DFT results

MACE-MPA-0+D3(BJ) (machine-learned potential) predicts that Cs3Ag2I (space group P4/mmm) has an energy of formation of -0.50 eV/atom.
SCAN+rVV10 predicts that tetragonal ScCr$_{4}$C$_{4}$ (space group I4/m, No. 87) has a density of states within about 0.2 eV of the Fermi level of 0.733 states/eV per atom.
LDA gives monoclinic C$_{8}$H$_{7}$NO$_{2}$ (space group P2$_{1}$, No. 4) (at 1 GPa) a theoretical smallest direct gap of 2.487 eV.
r²SCAN predicts that GdTlS2 (space group R-3m) has a bulk modulus of 48 GPa.